RuSi [Pm-3m], free-standing 0.87 nm diameter [111] nanowire, 24 atoms per repeat, as Ru12Si12 / RPBE on rescaled r2SCAN geometries (remark: this method missed its lab check on elements' work functions) / electron work function 4.47 eV
TiSi2 [Fddd], free-standing 0.62 nm thick (010) film, with a the shortest axis and c the longest, 9 atomic layers, both faces Si-terminated and cut 0.72 Å above the next Ti layer, with 4.9 H atoms/nm² adsorbed in an ordered layer on the top face / r2SCAN meta-GGA (remark: this method missed its lab check on elements' work functions) / average work function of the top and bottom surfaces 4.57 eV
O-covered Ag(100) at a coverage of 12.0 O atoms/nm², starting from the clean surface, 1.33 nm² cell / RPBE//r2SCAN+rVV10 (remark: a rebuilt layer, which a real surface needn't reach; r2SCAN+rVV10 missed its lab check on level shifts) / electronic work function 4.41 eV / work function change relative to the unmodified surface 0.36 eV
Br-covered Al(100) at a coverage of 6.3 Br atoms/nm², starting from the clean surface, 1.27 nm² cell / rev-vdW-DF2//r2SCAN+rVV10 (remark: a rebuilt layer, which a real surface needn't reach; r2SCAN+rVV10 missed its lab check on level shifts) / electronic work function 5.59 eV / work function change relative to the unmodified surface 1.15 eV
CHC adlayer on Al-terminated D0₂₃ ZrAl$_{3}$(110), 1.47 nm² cell / rev-vdW-DF2 (remark: the surface itself rearranges) / Φ at 5.4 adsorbates per nm² 4.12 eV / q$_{Bader}$ per adsorbate (average, 5.4 nm⁻²) -2.60 e / Φ at 6.8 adsorbates per nm² 3.73 eV / q$_{Bader}$ per adsorbate (average, 6.8 nm⁻²) -2.31 e / Φ at 8.2 adsorbates per nm² 3.74 eV / q$_{Bader}$ per adsorbate (average, 8.2 nm⁻²) -2.10 e
HfSi2 [Cmcm], free-standing 0.58 nm diameter [100] nanowire, 6 atoms per repeat, as Hf2Si4 / r2SCAN meta-GGA (remark: this method missed its lab check on elements' work functions; magnetic here, unlike the bulk, perhaps spuriously) / electron work function 3.89 eV
CH$_{3}$/θ-CuAl$_{2}$(101) (Al/Cu-terminated), 1.41 nm² cell / rev-vdW-DF2 (remark: at best metastable in rev-vdW-DF2) / Φ at 8.5 adsorbates per nm² 4.10 eV / q$_{Bader}$ per adsorbate (average, 8.5 nm⁻²) -0.65 e / Φ at 9.9 adsorbates per nm² 4.32 eV / q$_{Bader}$ per adsorbate (average, 9.9 nm⁻²) -0.61 e
Pd2Si [P-62m], free-standing 1.25 nm thick (0001) film, 7 atomic layers, both faces Pd/Si-terminated and cut 1.75 Å above the next Pd/Si layer / PBEsol on rescaled r2SCAN geometries (remark: this method missed its lab check on elements' work functions) / electron work function 4.55 eV
S-covered Nb(110) at a coverage of 6.5 S atoms/nm², starting from the clean surface, 0.92 nm² cell / RPBE//r2SCAN+rVV10 (remark: r2SCAN+rVV10 missed its lab check on level shifts) / electronic work function 5.09 eV / work function change relative to the unmodified surface 0.71 eV
cubic tantalum nitride TaN [Fm-3m], freestanding nanowire (growth direction [111], diameter 0.65 nm), 24 atoms per repeat, as Ta12N12 / RPBE on rescaled r2SCAN geometries (remark: this method missed its lab check on elements' work functions; partly reconstructed from the ideal cut; counted from a Fermi level inside its gap) / electron work function 3.28 eV
single Cd adatom on freestanding monolayer graphene with a divacancy edged by 4 alternating N and O dopants, where it lands, in a periodic sheet of 70 atoms / r2SCAN+rVV10 / work function on the adatom side of the sheet 3.88 eV
MeCp adlayer on the Ir(100) surface, 1.19 nm² cell / rev-vdW-DF2 / Φ at 0.8 adsorbates per nm² 4.80 eV / q$_{Bader}$ per adsorbate (average, 0.8 nm⁻²) -0.11 e / Φ at 1.7 adsorbates per nm² 4.21 eV / q$_{Bader}$ per adsorbate (average, 1.7 nm⁻²) -0.19 e / Φ at 2.5 adsorbates per nm² 3.85 eV / q$_{Bader}$ per adsorbate (average, 2.5 nm⁻²) -0.28 e